Q: What does rev-vdW-DF2 give for SiH3 on O-precovered Ru(10-15) (8.9 O/nm²) (1.35 nm² of surface per periodic cell) (remark: this method missed its lab check on clean surfaces; the layer rearranges into a higher form than its reference, and a lower one may exist; an adsorbed state may be short-lived; the search may have missed a lower arrangement of the layer)?
A: The change in adsorption energy from the clean surface (positive if weaker) is 0.57 eV.